| compound | space group | case | functional | remark | result |
|---|---|---|---|---|---|
| SnAuAg | F-43m, #216 | (110) facet, 9.0 Å thin film | hybrid DFT (HSE06) | doubtful: it includes the strain energy of another functional's geometry | surface energy per unit area 0.66 J m⁻² |
| SnPdTe4 | P2/m, #10 | neutral Sn on the Te site (Sn_Te) (7-fold site), 24-atom supercell | DFT (PBEsol) | - | average DOS within approximately ±0.4 eV of the Fermi level 0.437 states/eV per atom |
| BaFe4Sb12 | Im-3 | neutral Sb-on-Fe antisite, 34-atom cell, from the pure elements | DFT-LDA | doubtful: it includes the strain energy of another functional's geometry | formation enthalpy 1.00 eV |
| Cs3HSe2O8 phase III | - | - | DFT (PBEsol) | - | formation enthalpy -1.35 eV per atom |
| LaLuRh5B4 | Fmm2 | - | HISS+SOC | doubtful: it includes the strain energy of another functional's geometry | mixing enthalpy with respect to Fmmm La2Rh5B4 and Fmmm Lu2Rh5B4 14.89 meV per atom |
| alpha-Pt2Si | - | Mn dopant on a Si site (Mn_Si), on 1 of 8 sublattice sites | DFT (r2SCAN) | doubtful: the cell's symmetry or starting geometry may have kept it from a lower structure | lattice parameter along the a axis 4.040 Å; c 5.713 Å; volumetric strain based on volume per atom 0.592 % |
| Ni5Ru2Ge2Si2 | P3m1, #156 | neutral Ru on the Si site (Ru_Si) (11-fold site), 33-atom supercell, elemental reference states | TPSS | doubtful: it includes the strain energy of another functional's geometry | formation enthalpy 2.95 eV |
| ZnAu4LaMg2 | R-3m, #166 | - | r2SCAN+D3(BJ) | - | average DOS within approximately ±0.2 eV of the Fermi level 0.453 states/eV per atom |